Computed values

compound  case  functional  ¹⁴N isotropic hyperfine coupling constant [MHz]  axial part b of the ¹⁴N hyperfine interaction (A∥ = a_iso + 2b) [MHz]  ¹⁴N quadrupole coupling constant e²qQ/h [MHz]  local spin population from Voronoi analysis [electrons]
wurtzite AlN  Hf-for-Al substitution next to a B-for-Al substitution (Hf_Al–B_Al), charge 0, spin 1/2, about C1 symmetry, nucleus: N with 4 Al at 1.89 to 1.92 Å, 3.54 Å from the atom with the most spin  PBEsol on HSE06 geometries  25.6  1.07  0.34  0.047